Simulation summary

G₀W₀@HSE06 run on K2AgIn3Se6 [C2/c], on the r2SCAN+rVV10 structure finished: calculated VBM–CBM gap = 2.74 eV
rVV10 run on monoclinic RbBa2P5O15 [Pc] finished: calculated VBM–CBM gap = 4.91 eV